Calculated properties

amorphous Si–Al–Ca–O (23.7 at.% Si, 8.6 at.% Al, 3.6 at.% Ca and 64 at.% O) | r2SCAN with HSE06's shift (remark: a learned potential made the glass) | computed Tauc gap: 6.73 eV | refractive index at 633 nm: 1.532
amorphous Ta–Al–Nb–Hf–O (16.8 at.% Ta, 5.5 at.% Al, 4.9 at.% Nb, 3.4 at.% Hf and 69.4 at.% O) | r2SCAN+rVV10 (remark: a learned potential made the glass) | density: 6.588 g/cm3 | Young's modulus: 88.0 GPa | mean cationic coordination number ⟨CN⟩: 5.52 | mean bond length: 1.961 Å | ΔE_form: -3.08 eV atom⁻¹